Q: What does r2SCAN+rVV10 give for barium monoferrite (BaFe2S4)?
A: The ρ_calc is 4.02 g/cm³ and the cohesive energy is 4.65 eV atom⁻¹.

Task: estimate the r2SCAN result for monoclinic PbBrCl3 (space group C2/m).
Answer: ρ_calc 4.35 g/cm³, formation energy with respect to competing phases 22 meV atom⁻¹ and cohesive energy 2.46 eV atom⁻¹

Task: estimate the r2SCAN result for ThAuSn (space group P63/mmc).
Answer: ρ_calc 11.96 g/cm³, formation energy with respect to competing phases 65 meV atom⁻¹, cohesive energy 4.89 eV atom⁻¹ and N(EF) 0.61 per eV per atom

Task: estimate the rev-vdW-DF2 result for orthorhombic Zr2SeBr5 (space group Amm2).
Answer: ρ_calc 4.46 g/cm³, formation energy with respect to competing phases 44 meV atom⁻¹ and N(EF) 0.15 per eV per atom

Task: estimate the PBE result for orthorhombic Cs2Pt3Te2Se2 (space group Fmm2).
Answer: ρ_calc 6.86 g/cm³, formation energy with respect to competing phases 3 meV atom⁻¹ and cohesive energy 3.80 eV atom⁻¹

Task: estimate the PBEsol result for monoclinic Na3Cu4Se4 (space group P2/m).
Answer: ρ_calc 4.98 g/cm³ and N(EF) 0.26 per eV per atom

Q: What does r2SCAN give for Co2ZrIn (space group Fm-3m)?
A: The ρ_calc is 8.61 g/cm³, the formation energy with respect to competing phases is -35 meV atom⁻¹, the cohesive energy is 4.69 eV atom⁻¹ and the N(EF) is 0.28 per eV per atom.

Task: estimate the r2SCAN+rVV10 result for LiMnBi (space group P4/nmm).
Answer: ρ_calc 6.88 g/cm³, formation energy with respect to competing phases -36 meV atom⁻¹ and cohesive energy 2.88 eV atom⁻¹

Q: What does r2SCAN+rVV10 give for hexagonal BaGaSi (space group P6_3/mmc)?
A: The ρ_calc is 4.94 g/cm³, the formation energy with respect to competing phases is -14 meV atom⁻¹, the cohesive energy is 3.94 eV atom⁻¹ and the N(EF) is 0.40 per eV per atom.

Task: estimate the r2SCAN result for orthorhombic Gd2NpO6 (space group Immm).
Answer: ρ_calc 9.29 g/cm³, formation energy with respect to competing phases 19 meV atom⁻¹ and cohesive energy 6.76 eV atom⁻¹

Q: What does r2SCAN+rVV10 give for Rb2Ca2SbAs (space group P4mm)?
A: The ρ_calc is 3.32 g/cm³, the formation energy with respect to competing phases is 9 meV atom⁻¹ and the cohesive energy is 3.00 eV atom⁻¹.

Q: What does r2SCAN give for monoclinic Li2Cu2ZrS4 (space group C2/m)?
A: The ρ_calc is 3.90 g/cm³, the formation energy with respect to competing phases is 21 meV atom⁻¹ and the cohesive energy is 4.37 eV atom⁻¹.

Task: estimate the r2SCAN+rVV10 result for rhombohedral Ge2SbTe2I3 (space group R3m).
Answer: ρ_calc 5.59 g/cm³, formation energy with respect to competing phases 23 meV atom⁻¹ and cohesive energy 2.74 eV atom⁻¹

Q: What does r2SCAN give for orthorhombic LiZn2BO4 (space group Pmn2_1)?
A: The ρ_calc is 4.65 g/cm³ and the cohesive energy is 4.85 eV atom⁻¹.

Q: What does r2SCAN give for orthorhombic Na3YF6 (space group Pna2_1)?
A: The ρ_calc is 3.59 g/cm³, the formation energy with respect to competing phases is 71 meV atom⁻¹ and the cohesive energy is 4.78 eV atom⁻¹.

Task: estimate the r2SCAN result for cubic Ti6AuIn (space group Fm-3m).
Answer: ρ_calc 6.98 g/cm³, cohesive energy 4.47 eV atom⁻¹ and N(EF) 0.719 per eV per atom